{"formula": "Ag5 Cu3", "sg": "R3̄m, No. 166", "xc": "PET-OMat-S (machine-learned potential)", "E_form [eV atom⁻¹]": 0.11}
{"formula": "S3 Se1 Ta1 W1", "sg": "Pm, No. 6", "case": "atomically thin sheet, 1L", "xc": "LDA", "remark": "doubtful: it includes the strain energy of another functional's geometry", "E_form [eV atom⁻¹]": -0.98}
{"formula": "Hf2NbPd15Si3", "sg": "Cmmm", "xc": "PET-OMAD-S (machine-learned potential)", "E_form [eV atom⁻¹]": -0.75}
{"formula": "Ag2 In2 S1 Se1 Te2", "sg": "C2, No. 5", "xc": "PBEsol", "E_form [eV atom⁻¹]": -0.29}
{"formula": "Ag1 Pt1", "sg": "P3̄m1, No. 164", "xc": "PET-OMAD-S (machine-learned potential)", "E_form [eV atom⁻¹]": 0.01}
{"formula": "YAgSi", "sg": "Pnma", "xc": "LDA", "remark": "doubtful: it includes the strain energy of another functional's geometry", "E_form [eV atom⁻¹]": -0.66}
{"formula": "oP10-FeB₄", "xc": "TPSS", "remark": "doubtful: it includes the strain energy of another functional's geometry", "E_form [eV atom⁻¹]": -0.17}
{"formula": "Pb7 Sn2", "sg": "P3̄1m, No. 162", "xc": "vdW-DF-cx", "remark": "doubtful: it includes the strain energy of another functional's geometry", "E_form [eV atom⁻¹]": -0.02}